tetragonal ThCoC (P42/mmc, no. 131) was studied in DFT (r2SCAN), where its net moment equals 0.00 μB/atom.
Within r2SCAN with independent particles and optB88-vdW's gap, rhombohedral LuScSe3 (R-3, no. 148) (gap: own, wavelength: 589, thickness: 500) is found to have an electronic permittivity by independent particles of 8.54.
orthorhombic NaZnSiO3(OH) (P212121, no. 19) was studied in DFT (r2SCAN), where its net moment equals 0.00 μB/atom.
1T-Ta2CS2 (P-3m1) was studied in DFT (r2SCAN), where its least plasma energy over polarisations equals 1.03 eV, its share of sunlight that a flat surface absorbs equals 51 %, its plasmonic quality −ε1/ε2 at 633 nm equals 0.00, its reflectance at 633 nm equals 22 % and its transmittance of daylight through a film 10 nm thick equals 59 %.
Cs2HBr3Cl2 (C2/m) was studied in DFT (r2SCAN), where its energy of formation equals -1.25 eV/atom.
Within DFT (r2SCAN), monoclinic PtCu4Al2 (C2/m, no. 12) is found to have a share of sunlight that a flat surface absorbs of 28 %, a plasmonic quality −ε1/ε2 at 800 nm of 1.91, a reflectance at 800 nm of 82 %, a transmittance of daylight through a film 10 nm thick of 40 %, a contrast of the reflectance between polarisations at 800 nm of 16 points and a ratio of the second-greatest to the greatest of the three principal plasma energies of 0.98.
Within DFT-PBEsol, LiCo2Si (Fm-3m) is found to have a volume of 9.8 Å³/atom.
Within DFT (r2SCAN), orthorhombic Cs2LiF3 (Cmcm, no. 63) (remark: without LO-TO splitting) is found to have a top optical phonon of 566 cm-1.
Within r2SCAN, averaged at 300 K, cubic Bi12PoO20 (I23, no. 197) is found to have a mean hole mass of 22.60 mₑ.
orthorhombic Sr2PbSe3 (Immm, no. 71) was studied in hybrid DFT (HSE06), where its theoretical band gap equals 2.56 eV.
Within r2SCAN+rVV10, Rb2LuInF6 (I4/m) is found to have an energy of formation of -3.29 eV/atom.
tetragonal LiN (P4/mbm, no. 127) was studied in DFT (r2SCAN), where its density equals 1.86 g/cm³, its energy above competing phases equals 13 meV/atom, its cohesive energy equals 3.56 eV/atom and its states at Fermi level equals 0.25 per eV per atom.
tetragonal Sr2HgPb (I4/mmm, no. 139) was studied in r2SCAN with spin-orbit coupling, where its band gap by r2SCAN with spin-orbit coupling equals 0.00 eV and its topological band gap by r2SCAN equals 0.00 eV.
Within r2SCAN, of the electrons alone, at long wavelengths, alpha-CaAlF5 (C2/c, no. 15) is found to have a refractive index of 1.399 and a birefringence of 0.005.
Within hybrid DFT (HSE06), triclinic N3O5F (P1, no. 1) is found to have a theoretical least direct gap of 4.09 eV.
Within hybrid DFT (HSE06), triclinic KI3Br3 (P1, no. 1) is found to have a theoretical least direct gap of 2.41 eV.
CaPb2TeO6 (R-3) was studied in DFT (r2SCAN), where its volume equals 14.4 Å³/atom.
Within DFT (r2SCAN), rhombohedral Th2PbBi (R-3m, no. 166) is found to have a theoretical band gap of 0.00 eV.
Within DFT (r2SCAN), SrAcPt2Sb2 (P-3m1) is found to have an energy of formation of -1.22 eV/atom.
PtBr2F2 (Cmmm) was studied in r2SCAN+rVV10, where its density equals 6.96 g/cm³, its energy above competing phases equals -59 meV/atom and its cohesive energy equals 3.12 eV/atom.
monoclinic ThTe2I2 (C2/m, no. 12) was studied in hybrid DFT (HSE06), where its theoretical least direct gap equals 1.28 eV.
PtTeICl (P21/m) was studied in r2SCAN with spin-orbit coupling, where its band gap by r2SCAN with spin-orbit coupling equals 0.25 eV and its topological band gap by r2SCAN equals 0.00 eV.
Within DFT (r2SCAN), trigonal Ni3Be2Si4 (P-3m1, no. 164) is found to have a volume of 12.0 Å³/atom.
Na7InS3 (I4/mmm) was studied in DFT (r2SCAN), where its density equals 2.37 g/cm³, its energy above competing phases equals 37 meV/atom, its cohesive energy equals 2.76 eV/atom and its states at Fermi level equals 0.08 per eV per atom.